DFT results

Compound & Symmetry & Method & Remark & ΔE$_{mix}$ vs. R$\bar{3}$m Ca$_{3}$Ni$_{7}$Si$_{2}$ and R$\bar{3}$m Ca$_{3}$Ni$_{7}$Ge$_{2}$ [meV/atom] \\
\hline
Ca$_{3}$Ni$_{7}$SiGe & R3m, no. 160 & LAK & doubtful: it includes the strain energy of another functional's geometry & 3.860 \\